Computed values

GaAlSb2 in P-4m2, substitutional vanadium impurity at the Al site, chemically ordered alloy by DD-RSH-CAM => nearest-neighbour V–Sb distance, charge state 0 2.69 angstrom, V displacement from the ideal lattice site, charge state 0 0.05 angstrom, nearest-neighbour V–Sb distance, charge state -1 2.73 angstrom, V displacement from the ideal lattice site, charge state -1 0.16 angstrom